* Ru(acac)2(CO)2 adsorbed on Ru(0001) precovered with 3.8 NH per nm², 1.59 nm² cell, acac: acetylacetonate: rev-vdW-DF2 (remark: this method missed its lab check on clean surfaces) surface binding energy of the adsorbate, E_b (negative if bound) -2.32 eV, coverage-induced change in adsorption energy from the clean surface (positive if weaker) 0.56 eV
* SiHF3 adsorbed on Ir(211): r2SCAN+rVV10//rev-vdW-DF2 (remark: the same calculation in rev-vdW-DF2 missed its lab check) surface binding energy of the adsorbate, E_b (negative if bound) -0.39 eV, reaction energy to form it from the gases HF, SiH4 and H2 -4.55 eV
* RuO4 on an unpassivated rutile SnO2(110) surface, coverage 0.78 per nm², intact: rev-vdW-DF2//r2SCAN+rVV10 (remark: not checked against measurements; depends on the slab's thickness) adsorption energy, negative when adsorption is favourable -0.97 eV
* TiCl4 adsorbed on bare 4H-SiC(11-20), coverage 0.93 per nm², intact: r2SCAN+rVV10 (remark: this method missed its lab check) adsorption energy, negative when adsorption is favourable -3.03 eV
* SiH4 on the clean W-terminated WC(0001) surface, coverage 1.14 per nm², intact: vdW-DF2 (remark: the same calculation in r2SCAN+rVV10 missed its lab check; at best metastable, as a reacted form is lower in r2SCAN+rVV10) adsorption energy, negative when adsorption is favourable -1.55 eV
* dicobalt hexacarbonyl tert-butylacetylene adsorbed on hydroxylated α-Al2O3(0001), with 15.3 bridging OH per nm², coverage 0.73 per nm², intact: ωB97M-V//r2SCAN+rVV10 (remark: not checked against measurements) adsorption energy, negative when adsorption is favourable -1.09 eV
* atomic oxygen on an amorphous InGaZnO4 surface with 6.9 OH groups per nm², coverage 0.86 per nm²: rev-vdW-DF2//r2SCAN+rVV10 (remark: not checked against measurements; one small patch, and a learned potential made the glass; the surface is metastable, as it has a lower form; a bond of the surface opens) adsorption energy, negative when adsorption is favourable -2.62 eV, binding energy relative to ½ O2 (negative = more stable than ½ O2) 0.46 eV
* CO adsorbed on the clean NiSi(010) surface, indexed in the Pnma setting with b shortest, coverage 0.89 per nm², intact: RPA@PBEsol//r2SCAN+rVV10 (remark: not checked against measurements; the thin slab distorts; the surface is metastable, as it has a lower form) adsorption energy, negative when adsorption is favourable -0.85 eV
* MeOH adsorbed on Si(111), with one H on each top Si atom, coverage 0.87 per nm², intact: rev-vdW-DF2//r2SCAN+rVV10 (remark: not checked against measurements) adsorption energy, negative when adsorption is favourable -0.18 eV
* AlCl3 adsorbed on hydroxylated monoclinic HfO2(001), with 7.6 bridging OH per nm², coverage 0.95 per nm², intact: rev-vdW-DF2//r2SCAN+rVV10 (remark: not checked against measurements; counts from the monomer, though the vapour can be largely dimers; at best metastable, as a reacted form is lower in r2SCAN+rVV10) adsorption energy, negative when adsorption is favourable -2.44 eV
* O3 on fluorinated bixbyite Y2O3(111) (3.1 bridging F/nm²), coverage 0.52 per nm², intact: HSE06-D3//r2SCAN+rVV10 (remark: not checked against measurements; the gap nearly closes, so it's sensitive to the cell and method) adsorption energy, negative when adsorption is favourable -0.55 eV
* NH2 on hydroxylated α-cristobalite SiO2(101) with 4.9 Q3 silanols per nm², coverage 0.61 per nm², intact: RPBE-D3//r2SCAN+rVV10 (remark: the same calculation in r2SCAN+rVV10 missed its lab check) adsorption energy, negative when adsorption is favourable -0.52 eV
* BH2N(C(CH3)(NCH3))(CH3) adsorbed on Cu(111): rev-vdW-DF2 (remark: this method missed its lab check) surface binding energy of the adsorbate, E_b (negative if bound) -1.17 eV, formation energy with BH3(g), NH3(g), CH4(g) and H2(g) as reference species 1.92 eV
* H2S on the fluorinated anatase TiO2(101) surface, terminal F 5.2 nm⁻², bridging F 5.2 nm⁻², coverage 0.86 per nm², intact: RPBE-D3//r2SCAN+rVV10 (remark: not checked against measurements; the gap nearly closes, so it's sensitive to the cell and method) adsorption energy, negative when adsorption is favourable -0.20 eV
* atomic Cl adsorbed on TiN(111), with a full layer of O in the places of the next N, coverage 1.08 per nm²: RPA@PBEsol//r2SCAN+rVV10 (remark: not checked against measurements; an idealized termination; a bond of the surface opens) adsorption energy, negative when adsorption is favourable -2.85 eV
* SiPh(OMe)3 adsorbed on bare RuO2(110), coverage 0.85 per nm², intact: rev-vdW-DF2 (remark: the same calculation in r2SCAN+rVV10 missed its lab check; at best metastable, as a reacted form is lower in r2SCAN+rVV10) adsorption energy, negative when adsorption is favourable -2.33 eV
* PCl3 adsorbed on bare Ge(100), with buckled dimers (p(2×2)), coverage 0.78 per nm², intact: RPBE-D3//r2SCAN+rVV10 (remark: the same calculation in r2SCAN+rVV10 missed its lab check; at best metastable, as a reacted form is lower in r2SCAN+rVV10) adsorption energy, negative when adsorption is favourable -0.67 eV
* CH3 on F/Mo(110) at an F precoverage of 7.1 atoms/nm², 1.12 nm² cell: r2SCAN+rVV10//rev-vdW-DF2 (remark: the same calculation in rev-vdW-DF2 missed its lab check on clean surfaces; the layer rearranges into a higher form than its reference, and a lower one may exist) surface binding energy of the adsorbate, E_b (negative if bound) -2.35 eV, coverage-induced change in adsorption energy from the clean surface (positive if weaker) 0.30 eV
* CO(ads) on RuAl(100) with Al termination: r2SCAN+rVV10//rev-vdW-DF2 (remark: the same calculation in rev-vdW-DF2 missed its lab check) surface binding energy of the adsorbate, E_b (negative if bound) -0.86 eV, reaction energy to form it from the gases CH4, H2O and H2 2.21 eV
* H2O2 adsorbed on bare Si0.5Ge0.5(100), with buckled dimers (p(2×2)), coverage 0.82 per nm², intact: r2SCAN+rVV10 (remark: this method missed its lab check; one random arrangement of the alloy; at best metastable, as a reacted form is lower in r2SCAN+rVV10) adsorption energy, negative when adsorption is favourable -0.99 eV
* Mo(C6H6)2 adsorbed on Co(0001) precovered with 1 ML H in fcc hollows, coverage 1.19 per nm², intact: r2SCAN+rVV10 (remark: not checked against measurements) adsorption energy, negative when adsorption is favourable -0.99 eV
* InMe3 adsorbed on fluorinated monoclinic ZrO2(-111), with 18.0 F per nm², coverage 0.75 per nm², intact: RPBE-D3//r2SCAN+rVV10 (remark: not checked against measurements; partly dissociated, with a bond stretched by over 18%; the surface is metastable, as it has a lower form; at best metastable, as a reacted form is lower in r2SCAN+rVV10; a bond of the surface opens) adsorption energy, negative when adsorption is favourable -0.50 eV
* AlBr3(ads) on Al3Ti(110) with Al termination: r2SCAN+rVV10//rev-vdW-DF2 (remark: the same calculation in rev-vdW-DF2 missed its lab check) surface binding energy of the adsorbate, E_b (negative if bound) -2.27 eV, formation energy with Al(s), HBr(g) and H2(g) as reference states -5.39 eV
* ZrI4 adsorbed on Si-terminated ZrSi2(021) (axes c < a < b): RPBE//rev-vdW-DF2 (remark: the same calculation in rev-vdW-DF2 missed its lab check; some starts fell apart, so it may be short-lived) surface binding energy of the adsorbate, E_b (negative if bound) -0.61 eV, formation energy with Zr(s), HI(g) and H2(g) as reference states -5.68 eV
* AlCl3 on P-dimer-terminated InP(100)-(2×2) with an H coverage of one per dimer, coverage 0.72 per nm², intact: rev-vdW-DF2//r2SCAN+rVV10 (remark: not checked against measurements; counts from the monomer, though the vapour can be largely dimers) adsorption energy, negative when adsorption is favourable -1.64 eV
* HBr on beta-Si3N4 (0001) having 6.0 OH/nm² plus 6.0 NH/nm², coverage 0.67 per nm², intact: HSE06-D3//r2SCAN+rVV10 (remark: not checked against measurements; the surface is metastable, as it has a lower form) adsorption energy, negative when adsorption is favourable -0.35 eV
* ScCp2Cl adsorbed on Al/Sc-terminated Al3Sc(111): r2SCAN+rVV10//rev-vdW-DF2 (remark: the same calculation in rev-vdW-DF2 missed its lab check) surface binding energy of the adsorbate, E_b (negative if bound) -1.41 eV, E_form using solid Sc and CH4, HCl and H2 gases as references 7.42 eV
* CH4/θ-TaN(0001), bare Ta termination, coverage 1.12 per nm², intact: rev-vdW-DF2 (remark: the same calculation in r2SCAN+rVV10 missed its lab check; the surface is metastable, as it has a lower form) adsorption energy, negative when adsorption is favourable -0.11 eV
* SiCl2 adsorbed on the N-precovered (7.3 nm⁻²), Si-terminated (112) surface of tetragonal MoSi2, 1.24 nm² cell: RPBE//rev-vdW-DF2 (remark: the same calculation in rev-vdW-DF2 missed its lab check on clean surfaces; the surface itself rearranges; the layer has a lower arrangement that the search missed; may include a further rebuilding of the surface) surface binding energy of the adsorbate, E_b (negative if bound) -1.15 eV, coverage-induced change in adsorption energy from the clean surface (positive if weaker) 0.27 eV
* SiMe3(NHSiMe3) adsorbed on bare CoSi2(111), ending in a Si-Co-Si trilayer, coverage 0.91 per nm², intact: rev-vdW-DF2 (remark: not checked against measurements) adsorption energy, negative when adsorption is favourable -0.60 eV
* HF adsorbed on bare C54-TiSi2(001), coverage 0.64 per nm², intact: RPBE (remark: not checked against measurements; the thin slab distorts; the surface is metastable, as it has a lower form) adsorption energy, negative when adsorption is favourable -0.36 eV
* BHCl2 adsorbed on Rh(111): r2SCAN+rVV10//rev-vdW-DF2 (remark: the same calculation in rev-vdW-DF2 missed its lab check; the slab's lower magnetic state isn't used) surface binding energy of the adsorbate, E_b (negative if bound) -2.18 eV, reaction energy to form it from the gases HCl, BH3 and H2 -3.95 eV